First-principles data

GFN1-xTB (tight binding) gives α-titanium (P6$_{3}$/mmc) ((0001) biaxial strain, ε = +1.5%) (remark: without LO-TO splitting) a highest phonon wavenumber at q = 0 (without LO–TO splitting) of 305 cm⁻¹.
GGA-PBEsol predicts that trigonal CrTiHfN$_{3}$ (P3m1) (under biaxial strain of +2% in the (0001) plane, other dimensions fixed) has a N(E) within ~0.2 eV of E$_{F}$ of 0.438 states/eV per atom, a spin polarisation in the vicinity of the Fermi level of 11.77 % and a largest atomic spin magnetic moment of 2.504 Bohr magnetons.
rSCAN predicts that monoclinic TiPt$_{2}$Se$_{4}$Te$_{2}$ (C2/m) (remark: doubtful: it includes the strain energy of another functional's geometry) has a heat of formation of -0.58 eV/atom.
GGA-PBEsol predicts that NaBaTiBiO6 (F-43m) has a cell volume per atom of 13.4 Å3/atom.
DFT-LDA predicts that cubic MgMn$_{2}$Se$_{4}$ (Fd$\bar{3}$m) (spin-unpolarized) (remark: doubtful) has a N(E) within ~0.4 eV of E$_{F}$ of 1.587 states/eV per atom and an energy referenced to the solution from a ferromagnetic initial guess of 482.3 meV per Mn atom.
MACE-MPA-0 (machine-learned potential) gives orthorhombic iron(III) arsenate (Cmcm) (remark: without LO-TO splitting) a highest phonon wavenumber at q = 0 (without LO–TO splitting) of 813 cm⁻¹.
optB88-vdW gives hexagonal TaReS$_{4}$ (P$\bar{6}$m2) (at p = 6 GPa) a N(E) within ~0.2 eV of E$_{F}$ of 0.730 states/eV per atom.
GGA-PBEsol gives hexagonal ScTaFe$_{4}$ (P6$_{3}$mc) (remark: doubtful: it includes the strain energy of another functional's geometry) a heat of formation of -0.22 eV/atom.
PBEsol+D3 predicts that tetragonal Ca$_{2}$ZnO$_{2}$Cl$_{2}$ (I4/mmm) (at p = 10 GPa) has a theoretical bandgap of 1.98 eV.
PET-OMat-S (machine-learned potential) predicts that hexagonal Fe$_{2}$Cu$_{2}$InAl (P$\bar{6}$m2) has a C$_{44}$ of 31.05 GPa.
PBE+D3(BJ) predicts that trigonal ordered GaSe$_{0.5}$S$_{0.5}$ (P3m1) (remark: doubtful) has a lattice parameter c of 15.64 angstrom.
vdW-DF-cx predicts that hexagonal InGaBiI (P6$_{3}$mc) (remark: doubtful) has a N(E) within ~0.2 eV of E$_{F}$ of 0.094 states/eV per atom.
GGA-PBE predicts that tetragonal distrontium iridium tetroxide (I4/mmm) (at p = 3 GPa) has a theoretical bandgap of 0.00 eV. In experiments on Sr2IrO4 (I41/acd) at ambient pressure, the band gap is 0.62 eV (charge gap, approximate).
GFN1-xTB (tight binding) predicts that rhombohedral Ga$_{6}$AlAs$_{7}$ (R3m) (+3% [1$\bar{1}$00] uniaxial strain) has a ΔE vs. the undeformed cell of 5.050 meV/atom and a σ$_{uniaxial}$ (tensile > 0) of 2.281 GPa.
PW91 gives an ultrathin sheet of GeIn$_{2}$S$_{2}$Te$_{2}$ a theoretical bandgap of 0.00 eV.
r2SCAN meta-GGA predicts that tetragonal ordered Hf$_{0.5}$Zr$_{0.5}$C (P4/mmm) has a theoretical density of 9.558 g/cc, a mean distance to the closest neighbouring atom of 2.337 angstrom, a unit-cell edge length a of 3.304 angstrom, a lattice parameter c of 4.674 angstrom and an average distance from the Zr site to its 6 nearest neighbors of 2.337 angstrom.